{"formula": "Pd(111) (clean surface)", "case": "surface Pd atom (bonded to 9 Pd, and to Ga of the adsorbate; level with the adsorbate-free surface's top heavy atom; one of 3 alike) beside reacted GaEt3 (split into C2H5Ga (on Pd) and 2 × C2H5 (on Pd)), surface coverage 0.95 nm⁻²", "xc": "PBEsol ΔSCF on r²SCAN+rVV10 geometries", "remark": "its lab check passed, but had no case like this; other products may be lower", "binding energy of the Pd 3d5/2 photoemission line (zero at the Fermi level, calibrated using one measured line) [eV]": 335.33, "EB(Pd 3d5/2) − EB(substrate Pd 3d5/2) [eV]": 0.24}